Computed values

| Formula | Symmetry | System | Functional | Remark | Result | expt. |
|---|---|---|---|---|---|---|
| HfSiO4 | P21 | Al substituting for Si (site 1 of 2), 1 in 4 | r2SCAN | - | net spin magnetisation per cell 1 μ_B; largest single-site spin moment (m_max) 0.163 μ_B | - |
| trigonal CrMo₃N₄(10-10) surface | P-3m1, trigonal | 7.4 Å slab | r2SCAN | doubtful | work function Φ 4.73 eV | - |
| rhombohedral InSbTe₃ | R3m, rhombohedral | - | PBE+D3(BJ) | - | unit-cell parameter a 4.275 Å; c lattice constant 29.16 Å; mass per unit volume 6.686 g cm⁻³; average nearest-neighbor distance ⟨d_NN⟩ 2.985 Å; mean spacing of neighbouring layers 9.721 Å | - |
| orthorhombic Ga₂In₃P₂As₃ | Imm2, orthorhombic | - | PBE+D3(BJ) | - | excess enthalpy over a mechanical mixture of Imm2 Ga₅P₂As₃ and Imm2 In₅P₂As₃ 21.16 meV/atom | - |
| tetragonal ordered W₀.₅Mo₀.₅N | I4mm, tetragonal | - | PBE | - | DOS within ~0.2 eV of E_F 0.478 states/eV per atom; Fermi velocity averaged over the Fermi surface 3.605 10⁵ m/s | - |
| monoclinic ordered HfSe₀.₇₅S₁.₂₅ | Cm, monoclinic | two-dimensional structure, layer number N = 1 | LDA | - | ionization potential (IP) 6.06 eV | - |
| zinc-blende silicon carbide(110) surface | - | 6.2 Å film with H-terminated surfaces | WC | - | calculated bandgap 2.41 eV | bulk SiC (3C, F-43m): band gap 2.36 eV (300 K) |
| cubic BiHgCa | F-43m, cubic | neutral interstitial O (Oᵢ), supercell of 24 atoms | PBEsol | - | largest host-atom relaxation distance 0.838 Å | - |